Simulation summary

a-In–Ga–Zn–O with cation ratio In:Ga:Zn = 3:2:1, O atom (neighbours Ga at 1.88 Å (which has 4 O), In at 2.09 Å (6 O), In at 2.28 Å (5 O)), melt-quench model no. 5, without defects, 1 eV smearing, energy calibration from the experimental ZnO peak position by r²SCAN with half a core hole (remark: not checked against measurements; a learned potential made the glass) => peak cross-section of the O K-edge absorption (1st of 3 peaks) 1.11 Mb, peak cross-section of the O K-edge absorption (2nd of 3 peaks) 0.97 Mb, peak cross-section of the O K-edge absorption (3rd of 3 peaks) 0.36 Mb
vitreous Zn$_2$SiO$_4$, reaction Zn-O + H2 → Zn-H + H-O of one molecule with one Zn-O bond, single representative site, r(Zn–O) = 1.87 Å, 4 O on the attacked Zn, 1 Si + 2 Zn on the leaving O, angles to the bond 111°/127° by rev-vdW-DF2 on r²SCAN+rVV10 geometries (remark: not checked against measurements; a learned potential made the glass; the search is unsure in glasses with a metal) => energy of the molecule beside the bond before it reacts (relative to the free gas and the empty glass) 0.00 eV
neutral hydrolysis of the B–O bond of the borosilicate glass model cluster B(OH)$_2$–OSi(OH)$_3$ in water, in water alone, 1 additional explicit solvent water, associative mechanism by LC-ωPBE-D3(BJ)/SMD//B3LYP-D4 (remark: this method missed its lab check; the change with temperature is unreliable) => log10 of the Eyring rate per bond in s⁻¹ (80 °C, in pure water) -0.2, log10 of the Eyring rate per bond in s⁻¹ (160 °C, in pure water) 0.7
(CH$_3$)$_3$CNH$_2$(ads) → CH$_3$C(CH$_2$)(CH$_3$)NH$_2$(ads) + H(ads) on Me-amd-precovered (2.5 nm⁻²) Ir(111), 1.61 nm² cell, Me-amd: N,N'-dimethylacetamidinate by harmonic transition-state theory on r²SCAN+rVV10//rev-vdW-DF2 (remark: the same calculation in rev-vdW-DF2 missed its lab check on clean surfaces' barriers; any barrier to entering the layer is left out; may be too fast, as any rise to the separated fragments isn't counted) => log10 of the reaction probability per collision from the gas (300 °C, if the layer doesn't block it) -0.9
Si$_{0.5}$Ge$_{0.5}$(100)-(2×1) with its dimer atoms each bearing one Cl, etch step H(g) → H (on its neighbour Si), with the surface's Si-Si parted (the first reaction of H• near the Si-Si back bond of (*GeCl)(*Si)2SiCl), near the site: one Si atom starts bonded to Si at 2.36, Si at 2.36, Si at 2.39, Ge at 2.41 Å, 1.22 nm² cell by r²SCAN+rVV10 (remark: one random arrangement of the alloy; the saddle may be that of another motion) => zero-point correction to the activation barrier (from the adsorbed state) 0.01 eV, zero-point correction to the transition-state energy (relative to the separated reactants) 0.04 eV
a-In–Ga–Zn–O with cation ratio In:Ga:Zn = 1:3:6, O atom (bonded to 2 Ga and 1 Zn; to 2 Ga and 2 Zn without the defect; 3.16 Å from the defect) at an O vacancy with one H 2.5 Å away (charge -1; as H on metal; the missing O was bonded to 1 Ga and 2 Zn; the metals nearest to the vacant site are Zn at 1.3 Å, Ga at 1.7 Å, Ga at 2.8 Å, Zn at 2.9 Å and Zn at 3.4 Å) by HSE06 on r²SCAN geometries (remark: such values missed their lab check; a learned potential made the glass; metals trap two of the electrons, and in HSE06 such forms are almost never as stable as charge +1) => quadrupole coupling C_Q of ¹⁷O 3.66 MHz
gas-phase reaction InCp + CH$_3$CH$_2$OH = In(CH$_3$CH$_2$O) + CpH by CCSD(T)//ωB97X-D3(BJ) (remark: the same calculation in ωB97M-V missed its lab check on activation energies; the saddle lies below the separated products; its basis overbinds saddles with such heavy atoms, so the barrier is probably too low) => activation enthalpy at 298 K (from separated reactants, singlet path) 63.7 kJ/mol
aqueous-phase scission of the hafnium–oxygen bond in Hf(OH)$_3$-OHf(OH)$_3$ (a molecular model for HfO$_2$) by HF, with 2 extra explicit water molecules and 1 M etchant, route where the new group first attaches to the metal by B3LYP-D4/C-PCM (remark: this method missed its lab check; the metal has fewer neighbors than in many solids, so may react far more easily than its film; the metal may hold too few waters; ωB97M-V's barriers on metals are below measured ones; forms with a further bridge, which can be much lower, were left out) => Gibbs energy rise at 25 °C (between the two points that set ωB97M-V's barrier) 44.2 kJ/mol
the reaction SiH2I2* → SiH2I* + I* on Co/Si-terminated CoSi(100) precovered with 20.5 Co per nm², 1.17 nm² cell by harmonic transition-state theory on optB88-vdW//rev-vdW-DF2 (remark: the same calculation in rev-vdW-DF2 missed its lab check on clean surfaces' barriers; an adsorbed state may be short-lived; further bonds break past the saddle) => log10 of the backward rate constant in s⁻¹ (300 °C, per site at unit coverages) -8.3
the reaction CH3OH* → CH3* + OH* on Ru(10-15) precovered with 1.8 acac per nm², 1.69 nm² cell, acac: acetylacetonate by r²SCAN+rVV10//rev-vdW-DF2 (remark: the same calculation in rev-vdW-DF2 missed its lab check on clean surfaces' barriers; the barrier may be too high, as the path starts above the reactants' lowest state; the clean surface was searched harder than the layer; the clean surface's cell may differ in width) => energy of the transition state less that on the clean surface, both relative to the gas 0.34 eV
amorphous InGaZnO$_4$ with 6.9 × 10¹⁴ OH groups/cm², reaction O-H* + W(NtBu)2(NMe2)2 → O-W(NtBu)2(NMe2)* + HNMe2 (first ligand exchange), computational cell spanning 1.16 nm^2 by HSE06-D3(BJ)//r²SCAN+rVV10 (remark: one patch of a glass that a learned potential made) => calculated gap of the thin slab with its surface states (before the step) 3.00 eV, highest occupied level of the slab (before the step, relative to vacuum) -6.68 eV, lowest unoccupied level of the slab (before the step, relative to vacuum) -3.68 eV, calculated gap of the thin slab with its surface states (after the step, with any gaseous product gone) 2.50 eV, highest occupied level of the slab (after the step, with any gaseous product gone, relative to vacuum) -5.86 eV, lowest unoccupied level of the slab (after the step, with any gaseous product gone, relative to vacuum) -3.36 eV
Ga-site vacancy in a freestanding two-dimensional GaTe monolayer by DFT-HSE06 (remark: a charge is only barely stable; such values missed their lab check) => transition level above valence band (+1/0) 0.12 eV, transition level below conduction band (+1/0) 2.05 eV, transition level relative to the vacuum level (+1/0) -5.61 eV
O vacancy with 2 added H atoms near the amorphous Al$_2$O$_3$/amorphous SiO$_2$ interface, depth in a-Al$_2$O$_3$ = 2.6 Å, relative to interface 1 by DFT-r2SCAN (remark: one site in one model; the passivant doesn't stay bonded at the defect; not checked against measurements) => binding energy (positive if bound) relative to 2 free H atoms (charge +1 before and after) 4.09 eV
prereaction complex for gas-phase formation of Hf(OH)$_3$I and HI from Hf(OH)$_2$I$_2$ and H$_2$O by protonolysis, total electron spin 0 by ωB97X-D3(BJ) => Hf-I distance (bond that the reaction breaks) 2.76 Å, Hf-I Mayer bond order (bond that the reaction breaks) 0.89, H-O distance (bond that the reaction breaks) 0.97 Å, H-O Mayer bond order (bond that the reaction breaks) 0.94, Hf-O distance (bond that the reaction forms) 2.35 Å, Hf-O Mayer bond order (bond that the reaction forms) 0.34
a 4-atom Mg cluster on 4H-SiC(0001), with one H on each top Si atom, lowest form found, unreacted with the surface by rev-vdW-DF2 (remark: the same calculation in r2SCAN+rVV10 missed its lab check; a larger cell may hold a lower, longer shape) => binding energy per atom against isolated adatoms (positive if bound) 0.24 eV, energy to detach one atom as an isolated adatom 0.55 eV, energy per atom relative to the bulk metal 1.01 eV, binding energy per atom against free atoms (positive if bound) 0.36 eV, energy to split into adsorbed clusters of 2 and 2 atoms 0.77 eV
amorphous ternary oxide containing gallium and zinc in a mole ratio of 5 to 1, O atom (bonded to 2 Ga; to 3 Ga without the defect; 1.83 Å from the defect) at interstitial H (charge +1; as a hydroxyl; nearest metals Ga at 2.4 Å, Ga at 2.5 Å, Ga at 2.7 Å, Ga at 3.1 Å and Ga at 3.4 Å) by DFT-r2SCAN (remark: such values missed their lab check; a learned potential made the glass; includes a lasting rearrangement of the glass; the sign means little, as η is near 1) => quadrupole coupling C_Q of ¹⁷O -5.16 MHz, field-gradient asymmetry η 0.91